* La<sub>2</sub>FePtO<sub>6</sub> (C2/m): r2SCAN total magnetic moment per atom 0.4 μB per atom
* KH4ClF4 (R3): r²SCAN+rVV10 total magnetic moment per atom 0.0 μB per atom
* Lu<sub>2</sub>CI<sub>2</sub> (R-3m): r²SCAN+D4 total magnetic moment per atom 0.0 μB per atom
* B<sub>2</sub>AsS (P-3m1): r²SCAN+rVV10 total magnetic moment per atom 0.0 μB per atom
* K<sub>2</sub>CaCu<sub>3</sub>Sb<sub>3</sub> (P6<sub>3</sub>/mcm): r2SCAN total magnetic moment per atom 0.0 μB per atom
* LiInTe2 (I41/amd): r²SCAN+rVV10 total magnetic moment per atom 0.0 μB per atom
* LiYbSb (Pnma): r2SCAN total magnetic moment per atom 0.0 μB per atom
* bismuth arsenate (I4<sub>1</sub>/amd): r2SCAN total magnetic moment per atom 0.0 μB per atom